Calculated properties

With GGA-PBEsol, we obtain for Ag2CdSiSe4 (space group #40) an atomic volume of 25.0 A^3/atom.